| formula | symmetry | method | remark | result |
|---|---|---|---|---|
| RbCuSbCl6 | P1, triclinic | r²SCAN+rVV10 | - | shortest Cu–Cl bond length 2.24 Å; shortest Sb–Cl bond length 2.44 Å; shortest Rb–Cl bond length 3.14 Å |
| La3Ga3Al8 | Immm | r2SCAN meta-GGA | - | perceptual lightness L* 84; CIELAB a* (+ red, − green) 1; yellowness (b*) 0.00; chroma C* 1 |
| BaCaAmSbO6 | C2/c, monoclinic | r2SCAN meta-GGA | - | antimony 5s occupation number per atom 0.7; DOS-weighted average of E − E_VBM over occupied Sb 5s states -9.42 eV; antimony 5p occupation number per atom 1.1; DOS-weighted average of E − E_VBM over occupied Sb 5p states -6.22 eV; oxygen 2p occupation number per atom 5.0; DOS-weighted average of E − E_VBM over occupied O 2p states -3.94 eV |
| Sr3Rh2P | R-3c | r2SCAN meta-GGA | - | absorption cross section per unit volume of a small sphere in water from 400 to 700 nm 17 μm²/μm³; absorption cross section per unit volume of a small sphere in water from 700 to 1350 nm 3.5 μm²/μm³ |
| Ti2PdPt | P4/mmm | r2SCAN meta-GGA | - | R at λ = 450 nm 48 %; R at λ = 550 nm 52 %; R at λ = 633 nm 60 %; R at λ = 650 nm 61 % |
| Co2FeAl | P4/mmm | r2SCAN meta-GGA | metallic, and in good metals electrons carry most of the heat | Wiedemann–Franz estimate of the electron thermal conductivity in PBEsol at 300 K 81 W/m-K; K/μ 1.68; longitudinal acoustic velocity 7.04 km/s; shear wave velocity 4.06 km/s; average sound speed v_avg 4.51 km/s; Debye temperature TD 597 K; minimum lattice thermal conductivity 1.7 W/m-K |
| MnCo3Ga2 | P-3m1, trigonal | r2SCAN meta-GGA | - | stiffness coefficient c11 328 GPa; stiffness coefficient c12 110 GPa; stiffness coefficient c13 85.6 GPa; stiffness coefficient c33 360 GPa; stiffness coefficient c44 72.6 GPa; stiffness coefficient c14 47.9 GPa |
| In2WO6 | Pnnm | r2SCAN meta-GGA | - | V/N 13.3 Å^3/atom |
| LaCu9Zn2 | I41/amd, tetragonal | r2SCAN meta-GGA | - | V/N 14.0 Å^3/atom |
| TiFe4Sn | F-43m, cubic | r2SCAN meta-GGA | - | stiffness coefficient c11 230 GPa; stiffness coefficient c12 99.3 GPa; stiffness coefficient c44 96.2 GPa |
| C6H9ClN2O2 | C2/c, monoclinic | r²SCAN+rVV10 | - | ΔE(VB1–VB2) 0.00 eV |
| 14H-SiC | - | r2SCAN meta-GGA | - | stiffness coefficient c11 522 GPa; stiffness coefficient c12 110 GPa; stiffness coefficient c13 51.9 GPa; stiffness coefficient c33 575 GPa; stiffness coefficient c44 175 GPa; stiffness coefficient c14 -0.1 GPa |